Simulation summary

| Crystal | Space group | Case | Method | E(compound) − E(competing-phase mixture) in BEEF-vdW [meV/atom] |
|---|---|---|---|---|
| monoclinic Ba3O4 | C2/m | compare: mixture | BEEF-vdW against the same mixture relaxed again | 3 |
| orthorhombic OSe4SnSr3 | Pca21 | compare: mixture | BEEF-vdW against the same mixture relaxed again | -4 |
| triclinic Ir2O7W | P-1 | compare: mixture | BEEF-vdW against the same mixture relaxed again | 88 |
| W4B | Cmcm | compare: mixture | BEEF-vdW against the same mixture relaxed again | 22 |
| trigonal B2Be3Si | P31 | compare: mixture | BEEF-vdW against the same mixture relaxed again | 21 |
| monoclinic AgHf2Se4 | P2/m | compare: mixture | BEEF-vdW against the same mixture relaxed again | 120 |
| NbRuWTe6 | P-1 | compare: mixture | BEEF-vdW against the same mixture relaxed again | -2 |
| monoclinic Ca3Sb4Y2 | Pc | compare: mixture | BEEF-vdW against the same mixture relaxed again | 12 |
| orthorhombic Nb3NiSi2 | Pnma | compare: mixture | BEEF-vdW against the same mixture relaxed again | 2 |
| hexagonal B2Mg5 | P-6m2 | compare: mixture | BEEF-vdW against the same mixture relaxed again | 26 |
| NiAs-type PdTe | - | compare: mixture | BEEF-vdW against the same mixture relaxed again | 9 |
| orthorhombic As3Pd5 | Amm2 | compare: mixture | BEEF-vdW against the same mixture relaxed again | 27 |